Computed values

RPBE on rescaled r2SCAN geometries predicts that an interstitial nitrogen atom paired with a substitutional phosphorus atom on the molybdenum site in Mo (molybdenum) (Im-3m) (108-atom host supercell, defects separated by 1.73 Å, no host atom adjacent to both, 5 molybdenum atoms next to the nitrogen) (remark: not checked against measurements; the interaction reaches far, so further shells and periodic images may matter) has an E_bind (> 0 attractive, < 0 repulsive) of 0.609 eV.